{"compound": "SnGe2F6", "space_group": "C2/c", "method": "r2SCAN and r2SCAN+rVV10", "highest polar longitudinal frequency [cm-1]": 580}
{"compound": "rubidium erbium oxide (RbErO2)", "space_group": "R-3m", "method": "r²SCAN", "highest polar longitudinal frequency [cm-1]": 507}
{"compound": "SrLaGa3O7", "space_group": "Cmm2", "method": "r²SCAN", "highest polar longitudinal frequency [cm-1]": 821}
{"compound": "monoclinic CuF2", "space_group": "P21/c", "method": "PBEsol+U", "highest polar longitudinal frequency [cm-1]": 584}
{"compound": "potassium sodium tin fluoride (KNaSnF6)", "space_group": "Pna21", "method": "r²SCAN", "highest polar longitudinal frequency [cm-1]": 603}
{"compound": "NaH4PO8S", "space_group": "P21", "method": "r2SCAN and r2SCAN+rVV10", "highest polar longitudinal frequency [cm-1]": 3177}
{"compound": "lithium iron chloride (Li6FeCl8)", "space_group": "I4/mmm", "method": "r2SCAN+U and HSE06", "highest polar longitudinal frequency [cm-1]": 374}
{"compound": "chalcopyrite zinc tin nitride", "space_group": "I-42d", "method": "r²SCAN", "highest polar longitudinal frequency [cm-1]": 686}
{"compound": "CrK2OF5", "space_group": "Cmcm", "method": "r2SCAN+U and HSE06", "highest polar longitudinal frequency [cm-1]": 1019}
{"compound": "BaSeO3", "space_group": "Pnma", "method": "r²SCAN", "highest polar longitudinal frequency [cm-1]": 812}
{"compound": "strontium iron aluminum oxide (Sr2FeAl3O8)", "space_group": "P21", "method": "r2SCAN+U and HSE06", "highest polar longitudinal frequency [cm-1]": 904}
{"compound": "magnesium gallium tin arsenide (MgGa2SnAs4)", "space_group": "I-42m", "method": "r2SCAN and r2SCAN+rVV10", "highest polar longitudinal frequency [cm-1]": 339}
{"compound": "ZnIn2Te2Se2", "space_group": "P1", "method": "r2SCAN and r2SCAN+rVV10", "highest polar longitudinal frequency [cm-1]": 225}
{"compound": "CaSb2F8", "space_group": "C2/m", "method": "r2SCAN and r2SCAN+rVV10", "highest polar longitudinal frequency [cm-1]": 602}
{"compound": "Pb2(BO3)F", "space_group": "P63/m", "method": "r²SCAN", "highest polar longitudinal frequency [cm-1]": 1343}
{"compound": "potassium phosphide (K2P3)", "space_group": "Fmmm", "method": "r2SCAN and r2SCAN+rVV10", "highest polar longitudinal frequency [cm-1]": 505}
{"compound": "double perovskite NbDySr2O6", "method": "r²SCAN", "highest polar longitudinal frequency [cm-1]": 703}
{"compound": "Ru2O3F3", "space_group": "R-3", "method": "PBEsol+U", "highest polar longitudinal frequency [cm-1]": 870}
{"compound": "Ni2VO7P", "space_group": "Cm", "method": "r2SCAN+U and HSE06", "highest polar longitudinal frequency [cm-1]": 1189}
{"compound": "copper germanium sulfide", "space_group": "Cmc21", "method": "r²SCAN", "highest polar longitudinal frequency [cm-1]": 418}
{"compound": "Tl3BSe3", "space_group": "P21/m", "method": "r2SCAN and r2SCAN+rVV10", "highest polar longitudinal frequency [cm-1]": 729}
{"compound": "neodymium vanadium oxide (NdVO3)", "space_group": "P-1", "method": "r2SCAN+U and HSE06", "highest polar longitudinal frequency [cm-1]": 706}
{"compound": "calcium silver ruthenium oxide (Ca2Ag3RuO6)", "space_group": "C2/m", "method": "r2SCAN and HSE06", "highest polar longitudinal frequency [cm-1]": 690}
{"compound": "orthorhombic lithium orthothiostannate", "method": "r²SCAN", "highest polar longitudinal frequency [cm-1]": 475}